First-principles data

r²SCAN predicts that Sc3UN4 [I4/mmm] has an E of 325 GPa.
r²SCAN predicts that Zr2MnFe3(11-26) [R-3m] has a work function of 3.7 eV.
r²SCAN gives Cu2GaTe3(010) [Imm2] a work function of 5.2 eV.
GGA-PBEsol gives cubic Laves phase YIr2(100) an E_surf of 2.3 J m⁻².
r²SCAN predicts that Zr2V3Si4(010) [Pnma] has an E_surf of 2.1 J m⁻².
r²SCAN predicts that YLF (LiYF4) has a calculated bandgap of 8.9 eV. When LiYF4 (I41/a) is measured, the optical gap is 10.7 eV (single crystal, reflection spectra).
the study of adsorption in HSE06+D4 (starting from r2SCAN's structures) predicts that Hf4N3(10-11) [R3m] has a hydrogen adsorption energy E_ads at the HSE06-D4 level of -1.62 eV.
r2SCAN+rVV10 gives Cs3Ag2F6 [C2/c] a ρ of 5.38 g/cm³, a decomposition energy ΔEd (compound minus competing phases) of 28 meV/atom and a cohesive energy of the solid of 3.51 eV/atom.
HSE06 without dispersion (on r2SCAN+D4's structures) predicts that ZrP2O6F2 [P-3m1] (scheme: MBD-FI, parts: layers) has an exfoliation energy (HSE06, no vdW correction) of -3.5 meV/Å^2.
r²SCAN predicts that NbNiB2(210) [Pnma] (no spin) has a work function of 4.7 eV.
r²SCAN gives ThMn3Al2 [Cmmm] a modulus of elasticity in shear of 65 GPa and an E of 156 GPa.
r2SCANh gives YAg16Ga15Te8S24 [P1] an atomic volume of 24 Å³/atom.
r²SCAN predicts that Pr2Mn3Cu9As7 [P-6] (remark: 4f moments left out; the magnetic order is undecided) has a maximum local moment m_max of 4.12 Bohr magnetons, a μ0M of 0.17 T, a Fermi-level spin polarization magnitude of 6 % and an E(lowest non-FM order) − E(FM) of -106 meV per magnetic atom.
r2SCAN+rVV10 predicts that a neutral Se vacancy in Rb4HfSe4 [P42/nmc] (Se-rich) has a formation enthalpy of 4.6 eV.
r²SCAN gives Fe2CoAl8 [C2/m] an E_f of -0.2 eV/atom.
r²SCAN predicts that Ba3Ta2O7 [I4/mmm] has an E_f of -3.1 eV/atom.
r2SCAN+rVV10 gives In7IrAs8S32 [I-4] a modulus of elasticity in shear of 12 GPa and an E of 31 GPa.
r²SCAN gives RuAl2(105) [I4/mmm] a work function of 4.3 eV.
r2SCAN+rVV10 predicts that Ag2AlBS4 [I-4] has a modulus of elasticity in shear of 20 GPa and an E of 56 GPa.
r²SCAN gives Sc7Hf16TiN16 [Fmmm] an atomic volume of 14 Å³/atom.
HSE06 gives BaPbO3 [Imma] a calculated minimum direct band gap of 0.50 eV and a calculated energy gap including spin-orbit interaction of 0.48 eV.
r²SCAN gives BiAuO2 [C2/c] a ρ of 9.51 g/cm³, a decomposition energy ΔEd (compound minus competing phases) of 97 meV/atom and a cohesive energy of the solid of 3.62 eV/atom.
r²SCAN predicts that the (001) surface of CuGa2AsTe2 [I-4m2] has an E_surf of 0.4 J m⁻².
r²SCAN predicts that the (411) surface of Ta8Mn [I4/mmm] has a work function of 4.3 eV.